When a (11-20) slab of YbAl2Si2 (P-3m1, no. 164) (16.5 Å thick film) is calculated with MS-PBEl (remark: doubtful: it includes the strain energy of another functional's geometry), the surface energy σ is 0.97 J/m².
When MnReAl (I4mm, no. 107) is calculated with SOGGA, the computed band gap E_g is 0.00 eV.
When an I atom occupying a Se lattice site (site 1 of 2) in Pb4SSe3 (Cmmm, no. 65) (1 of 12 replaced) is calculated with DFT (PBEsol) (remark: doubtful), the substitution energy is 0.46 eV.
We ran DFT (LDA) on Ti2Pd2In (P4/mbm, no. 127) (remark: doubtful: it includes the strain energy of another functional's geometry) and found that its formation energy from the elements is -0.54 eV per atom.